- AlMg4Sc5 [P4/mmm], Cd_{Mg} (14-fold site), 1 in 16: r2SCAN mean density of states in a window of roughly ±0.4 eV centred on E_F 0.861 states/eV per atom
- VIr2 [I41/amd]: v2-sregTM mean density of states in a window of roughly ±0.4 eV centred on E_F 0.789 states/eV per atom, spin polarization near E_F 16.91 %, maximum site-projected spin moment 0.365 μ_B
- As2BGa3N2 [P1]: r2SCAN (remark: doubtful: the average over energy may be far from the value at the Fermi level itself, and can even change the other way) mean density of states in a window of roughly ±0.4 eV centred on E_F 0.051 states/eV per atom
- CoScSi2Zr [C2/m]: HSE06 mean density of states in a window of roughly ±0.4 eV centred on E_F 0.346 states/eV per atom